Benzaldehyde adsorbed on methylated amorphous SiO2 with 2.8 Si-CH3/nm² and 1.4 OH/nm² (model of SiOCH) (1.45 nm² cell) was studied in transition-state theory on r2SCAN+rVV10 (remark: not checked against measurements; a lower, reacted state exists; one patch of a glass that a learned potential made; the slab may have a lower form), where its Arrhenius activation energy of molecular desorption at 250 °C equals 0.73 eV, its log10 of the prefactor of molecular desorption in s⁻¹ at 250 °C equals 17.6, its log10(k_des/s⁻¹) for molecular desorption at 150 °C equals 8.8, its log10(k_des/s⁻¹) for molecular desorption at 250 °C equals 10.5, its log10(k_des/s⁻¹) for molecular desorption at 350 °C equals 11.7 and its log10(k_des/s⁻¹) for molecular desorption at 450 °C equals 12.4.